DFT results

Crystal	System	Theory	Remark	Result
SiO2(101) (α-cristobalite, 4.9 single silanols/nm²)	band of the C-C stretch of CH bonded to two C and Ru (the lower in wavenumber of 2 such; one mode per cell) at the reacting site before the step O-Ru(C5H5)* + H2O → O-Ru(OH)* + CpH (earlier: RuCp2 binds at O-H and loses Cp as CpH), 1.6 nm² cell	r2SCAN+rVV10	not checked against measurements	IR intensity per cell with the field normal to the surface 5.0 km/mol
β-Si3N4(0001) with 6.0 NH2/nm² and 6.0 NH/nm²	band of the scissor of NH2 bonded to Si (one mode per cell) at the reacting site before the step N-H* + SiCl4 → N-SiCl3* + HCl, 1.5 nm² cell	rev-vdW-DF2	not checked against measurements	IR intensity per cell with the field normal to the surface 28 km/mol
bare Ru(0001)	band of the C-C stretch of CH3 bonded to C (mixed with the rock of CH3 bonded to C; the higher in wavenumber of 2 such; one mode per cell) at the reacting site after the step AlMe2(OiPr) → AlMe(OiPr)* + Me*, 1.0 nm² cell	rev-vdW-DF2	not checked against measurements; the product may have lower forms	IR intensity per cell with the field normal to the surface 0.0 km/mol
bare silicon (001) surface with a 2×1 reconstruction	band of the Ge-H stretch of GeH3 bonded to Si (the lower in wavenumber of 2 such; one mode per cell) at the reacting site after the step GeH4(g) → GeH3* + H* (at the two atoms of one dimer (bare Si and bare Sn)), 2.4 nm² cell	GGA-PBEsol	not checked against measurements; the product may have lower forms; rough, from few k-points	infrared band strength per cell, summed over the two in-plane axes 96 km/mol
amorphous HfO2 with 6.7 OH/nm²	band of the symmetric Hf-O stretch of OH bonded to two Hf (mixed with the Hf-O stretch of OH bonded to Hf; one mode per cell), 1.2 nm² cell	GGA-PBEsol	not checked against measurements; one small patch, and a learned potential made the glass; less sure, as it couples to atoms that were held	IR intensity per cell with the field normal to the surface 26 km/mol
hydroxylated monoclinic ZrO2(-111) slab carrying 4.5 bridging OH groups per square nanometer	band of the Zr-O stretch of O bonded to Mo and three Zr (mixed with the Mo-O stretch of O bonded to Mo and three Zr; Zr-O stretch of O bonded to Mo and Zr; one mode per cell) at the reacting site after the step O-H* + MoO2Cl2 → O-MoO2Cl* + HCl, 1.3 nm² cell	GGA-PBEsol	not checked against measurements; the product may have lower forms; less sure, as it couples to atoms that were held; rough, from few k-points	infrared band strength per cell, summed over the two in-plane axes 85 km/mol
(10-10) surface of AlN with one NH2 group bonded to each outermost aluminum and one hydrogen atom to each outermost nitrogen	band of the antisymmetric Al-N stretch of N bonded to three Al and Hf (3 modes per cell) at the reacting site after the step N-H* + N-Hf(NH2)3* → (N)2Hf(NH2)2* + NH3 (earlier: HfCl4 binds at N-H and loses Cl as HCl, then NH3 replaces the grafted group's Cl with NH2, releasing HCl (three times)), 0.9 nm² cell	GGA-PBEsol	not checked against measurements; the product may have lower forms	IR intensity per cell with the field normal to the surface 130 km/mol
hydroxylated α-Al2O3(0001), with 15.3 bridging OH per nm²	band of the antisymmetric C-H stretch of CH3 bonded to N (the higher in wavenumber of 2 such; 2 modes per cell) at the reacting site before the step O-H* + O-SiMe2(NMe2)* → (O)2SiMe2* + HNMe2 (earlier: SiMe2(NMe2)2 binds at O-H and loses NMe2 as HNMe2), 1.4 nm² cell	GGA-PBEsol	not checked against measurements	IR intensity per cell with the field normal to the surface 0.4 km/mol
bare Ge(100), with buckled dimers (p(2×2))	band of the antisymmetric deformation of CH3 bonded to N (mixed with the umbrella of CH3 bonded to N; 16 modes per cell) at the reacting site after the step Hf(NMe2)4 → Hf(NMe2)3* + NMe2*, 1.3 nm² cell	GGA-PBEsol	not checked against measurements; another conformer than in r2SCAN+rVV10; the product may have lower forms	IR intensity per cell with the field normal to the surface 29 km/mol
amorphous InGaZnO4 with 6.9 OH/nm²	band of the antisymmetric Si-O stretch of O bonded to C and Si (mixed with the O-C stretch of CH2 bonded to C and O; skeletal bend at Si bonded to four O; one mode per cell) at the reacting site after the step O-H* + Si(OEt)4 → O-Si(OEt)3* + EtOH, 1.2 nm² cell	GGA-PBEsol	not checked against measurements; one small patch, and a learned potential made the glass; the product may have lower forms; rough, from few k-points	infrared band strength per cell, summed over the two in-plane axes 150 km/mol
H-covered In0.5Ga0.5P(001)-2×2	band of the Zn-C stretch of CH3 bonded to Zn (one mode per cell) at the reacting site after the step Zn(CH3)2(g) + H* → ZnCH3* + CH4(g) (at a surface P atom; with one H on each dimer), 1.3 nm² cell	r2SCAN+rVV10	not checked against measurements; the product may have lower forms	IR intensity per cell with the field normal to the surface 15 km/mol
(10-10) surface of GaN with one NH2 group bonded to each outermost gallium and one hydrogen atom to each outermost nitrogen	band of the N-H stretch of weakly hydrogen-bonded NH bonded to three Ga (one mode per cell) at the reacting site after the step N-H* + HfCl4 → N-HfCl3* + HCl, 1.0 nm² cell	GGA-PBEsol	not checked against measurements; the product may have lower forms	IR intensity per cell with the field normal to the surface 39 km/mol
bare iridium (111) substrate	band of the symmetric N-C stretch of CH3 bonded to N (one mode per cell) at the reacting site after the step SiMe3* → SiMe2* + Me* (earlier: SiMe3(NMe2) dissociates at its bond to NMe2), 1.0 nm² cell	GGA-PBEsol	not checked against measurements; the product may have lower forms	IR intensity per cell with the field normal to the surface 2.4 km/mol
bare (110) surface of GaAs	band of the symmetric Si-C stretch of CH3 bonded to Si (one mode per cell) at the reacting site after the step SiMe3(NMe2) → SiMe3* + NMe2*, 1.4 nm² cell	GGA-PBEsol	not checked against measurements; the product may have lower forms	IR intensity per cell with the field normal to the surface 3.4 km/mol
bare molybdenum (110) substrate	band of the bend of CH bonded to two C and Mo (mixed with the bend of CH bonded to two C and two Mo; the 2nd highest in wavenumber of 6 such; one mode per cell) at the reacting site after the step aniline → NHPh* + H* (aniline dissociates at a bond to H), 1.1 nm² cell	rev-vdW-DF2	not checked against measurements; the product may have lower forms	IR intensity per cell with the field normal to the surface 0.1 km/mol
hydroxylated h-La2O3(0001) (10.0 OH nm⁻²)	band of the symmetric Hf-O stretch of O bonded to Hf and three La (mixed with the La-O stretch of O bonded to Hf and three La; one mode per cell) at the reacting site after the step O-H* + O-HfCl3* → (O)2HfCl2* + HCl (earlier: HfCl4 binds at O-H and loses Cl as HCl), 1.2 nm² cell	GGA-PBEsol	not checked against measurements; one of several forms of this termination; the product may have lower forms	IR intensity per cell with the field normal to the surface 55 km/mol